DFT results

At the HSE06 on r²SCAN geometries level, an O atom (bonded to 1 In, 2 Ga and 1 Zn; 3.94 Å from the defect) at an O vacancy (charge +2; the missing O was bonded to 2 In and 1 Zn; nearest metals In at 2.2 Å, In at 2.4 Å, Zn at 2.6 Å, Zn at 3.7 Å and Zn at 3.7 Å) in InGaZnO4 in a low-density amorphous state at 5.53 g/cm³ (remark: such values missed their lab check; a learned potential made the glass) shows a NQCC C_Q for ¹⁷O of 4.18 MHz. According to rev-vdW-DF2, the dissociation of AlH(N(CH3)2)* into Al(N(CH3)2)* and H* on Al/Ir-terminated IrAl(110) (remark: this method puts whole depositions too far uphill; a bond is so stretched that an adsorbate may be little more than its pieces) has a reaction energy at infinite separation of the adsorbed species of -0.11 eV. At the transition-state theory on rev-vdW-DF2//r²SCAN+rVV10 level, the reaction O-H* + RuCp2 → O-Ru(C5H5)* + CpH (RuCp2 = bis(cyclopentadienyl)ruthenium) at a full inhibitor layer of bis(dimethylamino)dimethylsilane (bound by SiMe2(NMe2)2 + H* → SiC4H12N* + C2H7N; 2.1 per nm²), less one molecule per cell, on a-SiO2 with a surface OH coverage of 4.1 per nm² (1.45 nm² cell, gas at 10 Pa) (remark: not checked against measurements; one patch of a glass that a learned potential made; the reference layer relaxed to a lower form; the slab has a lower form; with estimated vibrations) shows an activation energy of the reaction from the adsorbed state, from the local Arrhenius slope at 250 °C of 2.28 eV, a base-10 logarithm of the unimolecular rate constant from the adsorbed state in s⁻¹ at 250 °C of -10.4, a lg(k_rev/s⁻¹), T = 250 °C of 5.1, an E_A (Arrhenius) for volatile product desorption at 250 °C of 1.08 eV, a log10 k_des (k_des in s⁻¹) for the gaseous product at 250 °C of 7.6 and a decadic logarithm of the reaction probability per incident molecule at 250 °C of -21.8. At the PBEsol ΔSCF on r²SCAN+rVV10 geometries level, a C atom (in C5H7O2; bonded to 3 H and C; one of 2 alike) of reacted acetylacetone (enol) (split into C5H7O2 (on Hf) and H (on O)) on clean (001) face of HfO2 in the monoclinic phase (coverage 0.95 per nm²) (remark: not checked against measurements; the surface is metastable, as it has a lower form; other products may be lower) shows a shift in carbon 1s binding energy from that of carbon bonded to 3 H and one C and lying 1.50 Å from its heavy neighbour in gaseous acetylacetone (Hacac) of 0.03 eV.